DFT results

MACE-MPA-0 (machine-learned potential) predicts that VNb4TaN6 (P-6, hexagonal) has a C44 of 72.23 GPa, a Γ-point frequency of the computational cell's topmost phonon branch of 573.9 cm^-1, a ΔE_mix vs. P-6 Ta5VN6 and P-6 Nb5VN6 of -4.053 meV/atom, a Poisson's ratio (Voigt–Reuss–Hill average) of 0.359, a polycrystalline longitudinal elastic wave velocity v_l of 6.648 km s⁻¹ and a transverse sound velocity v_t of the polycrystalline aggregate of 3.120 km s⁻¹.

MACE-MPA-0 (machine-learned potential) predicts that Ni2PdPtSi2 (P3m1, trigonal) has a C44 of 41.16 GPa, a Poisson's ratio (Voigt–Reuss–Hill average) of 0.377, a polycrystalline longitudinal elastic wave velocity v_l of 4.420 km s⁻¹, a transverse sound velocity v_t of the polycrystalline aggregate of 1.966 km s⁻¹ and a Debye temperature from elastic wave velocities of 276.5 K.

SevenNet-0 (machine-learned potential) predicts that MoTaN2 (P-3m1, trigonal) has a C44 of 99.37 GPa, a Poisson's ratio (Voigt–Reuss–Hill average) of 0.336, a polycrystalline longitudinal elastic wave velocity v_l of 6.738 km s⁻¹, a transverse sound velocity v_t of the polycrystalline aggregate of 3.346 km s⁻¹ and a Debye temperature from elastic wave velocities of 509.5 K.

PET-OMat-S (machine-learned potential) gives PdPtGe (P-62m, hexagonal) a C44 of 52.52 GPa and a Γ-point frequency of the computational cell's topmost phonon branch of 235.6 cm^-1.

PBEsol gives TiSnSi8C10 (R3m) (remark: doubtful) a C44 of 85.53 GPa, a Poisson's ratio (Voigt–Reuss–Hill average) of 0.239, a polycrystalline longitudinal elastic wave velocity v_l of 9.898 km s⁻¹, a transverse sound velocity v_t of the polycrystalline aggregate of 5.798 km s⁻¹ and a Debye temperature from elastic wave velocities of 857.8 K.

PET-MAD-S 1.6+D3(BJ) (machine-learned potential) predicts that Ga5P2As2Sb (R3m, rhombohedral) has a C44 of 36.32 GPa, a Poisson's ratio (Voigt–Reuss–Hill average) of 0.248, an empirically predicted hardness H_V of 6.119 GPa, a polycrystalline longitudinal elastic wave velocity v_l of 4.904 km s⁻¹, a transverse sound velocity v_t of the polycrystalline aggregate of 2.838 km s⁻¹ and a Debye temperature from elastic wave velocities of 332.1 K.

Stillinger-Weber (force field) gives Zn3Cd2S4Se (R3m, rhombohedral) a C44 of 34.82 GPa, a Poisson's ratio (Voigt–Reuss–Hill average) of 0.285, a polycrystalline longitudinal elastic wave velocity v_l of 5.223 km s⁻¹, a transverse sound velocity v_t of the polycrystalline aggregate of 2.862 km s⁻¹ and a Debye temperature from elastic wave velocities of 337.2 K.

MACE-MPA-0 (machine-learned potential) predicts that Sn4S5Se3 (R3m, rhombohedral) has a C44 of 20.12 GPa, a Poisson's ratio (Voigt–Reuss–Hill average) of 0.233, a polycrystalline longitudinal elastic wave velocity v_l of 3.686 km s⁻¹, a transverse sound velocity v_t of the polycrystalline aggregate of 2.176 km s⁻¹ and a Debye temperature from elastic wave velocities of 244.1 K.